At the rev-vdW-DF2 level, a bilayer of H-WSTe (S-W-Te from the bottom) on H-WSTe (Te-W-S from the bottom) midway between AbA BaB and AbA CbC stacking (sites lettered from the bottom, anions in capitals) (remark: not checked against measurements; sensitive to the choice of valence shells) shows an energy relative to AbA BaB stacking of 14.26 meV per unit cell and an interlayer spacing between the facing atomic planes of 3.084 Å.